compound  symmetry  system  method  remark  result
CoAl4  #68  in the unit cell of PdAl4  DFT (LDA)  -  D(E) averaged from about 0.2 eV below to about 0.2 eV above E_F 0.648 states/eV per atom
NiY2O4  #139  -  DFT (r2SCAN)  -  D(E) averaged from about 0.2 eV below to about 0.2 eV above E_F 0.058 states/eV per atom; spin polarisation in the vicinity of the Fermi level -6.22 %; maximum spin magnetic moment on a single atom 1.642 Bohr magnetons
Ca7La  #187  (0001) biaxial strain, ε = -2%  DFT (PBEsol)  -  D(E) averaged from about 0.2 eV below to about 0.2 eV above E_F 1.464 states/eV per atom; energy difference ΔE with respect to the unstrained lattice 5.886 meV per atom; direction-averaged in-plane stress σ_ip (positive for tension) -1.071 GPa
LuLaSn6  #123  -  PBE+D3  -  D(E) averaged from about 0.2 eV below to about 0.2 eV above E_F 0.519 states/eV per atom
CdSnSeTe  #187  -  PBEsol+D3  -  D(E) averaged from about 0.2 eV below to about 0.2 eV above E_F 0.206 states/eV per atom
zirconium monotelluride  #225  -  revTPSS  -  D(E) averaged from about 0.2 eV below to about 0.2 eV above E_F 0.961 states/eV per atom; E − E(Pnma) 406.9 meV per atom
Ca2CdH6  #139  in the unit cell of Ca2HgH6  DFT (PBEsol)  -  D(E) averaged from about 0.2 eV below to about 0.2 eV above E_F 0.022 states/eV per atom
Co2ZrSi6  P-3m1  +1% biaxial strain in the (11-20) plane  DFT (PBEsol)  -  D(E) averaged from about 0.2 eV below to about 0.2 eV above E_F 0.303 states/eV per atom; energy difference ΔE with respect to the unstrained lattice 2.382 meV per atom; direction-averaged in-plane stress σ_ip (positive for tension) 2.620 GPa
TiMo3  #166  -  DFT (PBE)  -  D(E) averaged from about 0.2 eV below to about 0.2 eV above E_F 0.788 states/eV per atom; average electron speed at the Fermi level 5.402 10⁵ m/s
PtNiGe2  #11  (001) biaxial strain, ε = +1%  WC  -  D(E) averaged from about 0.2 eV below to about 0.2 eV above E_F 0.375 states/eV per atom
Li4In2GaAs  #166  -  DFT (PBEsol)  -  D(E) averaged from about 0.2 eV below to about 0.2 eV above E_F 0.287 states/eV per atom
rock-salt AgF  Fm-3m  +2.4% uniaxial strain along [001]  DFT (PBEsol)  doubtful  D(E) averaged from about 0.2 eV below to about 0.2 eV above E_F 0.221 states/eV per atom
Co2AgAl  #187  -  MS2  -  D(E) averaged from about 0.2 eV below to about 0.2 eV above E_F 0.509 states/eV per atom; average electron speed at the Fermi level 3.993 10⁵ m/s; spin polarisation in the vicinity of the Fermi level -26.73 %; maximum spin magnetic moment on a single atom 1.517 Bohr magnetons
TaGe  #216  -  WC  -  D(E) averaged from about 0.2 eV below to about 0.2 eV above E_F 0.812 states/eV per atom; average electron speed at the Fermi level 3.887 10⁵ m/s
tungsten mononitride  #186  -  DFT (LDA)  -  D(E) averaged from about 0.2 eV below to about 0.2 eV above E_F 0.668 states/eV per atom; average electron speed at the Fermi level 4.019 10⁵ m/s
monoclinic cobalt monogermanide  #12  (001) biaxial strain, ε = -2.4%  DFT (PBE)  -  D(E) averaged from about 0.2 eV below to about 0.2 eV above E_F 0.530 states/eV per atom
Nb4VC5  #166  under 4 GPa  DFT (PBEsol)  -  D(E) averaged from about 0.2 eV below to about 0.2 eV above E_F 0.416 states/eV per atom
ScHf2Nb  Pmm2  -1.5% biaxial strain in the (001) plane  DFT (PBE)  -  D(E) averaged from about 0.2 eV below to about 0.2 eV above E_F 0.976 states/eV per atom; average electron speed at the Fermi level 2.827 10⁵ m/s; energy difference ΔE with respect to the unstrained lattice 5.537 meV per atom; direction-averaged in-plane stress σ_ip (positive for tension) -2.636 GPa
ZrSnTe4  #164  -  DFT (LDA)  -  D(E) averaged from about 0.2 eV below to about 0.2 eV above E_F 0.368 states/eV per atom
CeFeCoGe2  #119  (001) biaxial strain, ε = -1%  DFT (PBEsol)  doubtful  D(E) averaged from about 0.2 eV below to about 0.2 eV above E_F 1.137 states/eV per atom
sudburyite (palladium monoantimonide)  #194  -  DFT (PBE)  -  D(E) averaged from about 0.2 eV below to about 0.2 eV above E_F 0.474 states/eV per atom
ZnTaO3  #221  -  DFT (PBEsol)  -  D(E) averaged from about 0.2 eV below to about 0.2 eV above E_F 0.347 states/eV per atom
ReMn5Pt2  #123  (001) biaxial strain, ε = -1.5%  DFT (PBE)  -  D(E) averaged from about 0.2 eV below to about 0.2 eV above E_F 0.731 states/eV per atom; spin polarisation in the vicinity of the Fermi level -6.96 %; maximum spin magnetic moment on a single atom 3.054 Bohr magnetons; energy difference ΔE with respect to the unstrained lattice 7.211 meV per atom; direction-averaged in-plane stress σ_ip (positive for tension) -6.148 GPa
MoGe  #191  in the unit cell of FeGe  DFT (r2SCAN)  -  D(E) averaged from about 0.2 eV below to about 0.2 eV above E_F 0.398 states/eV per atom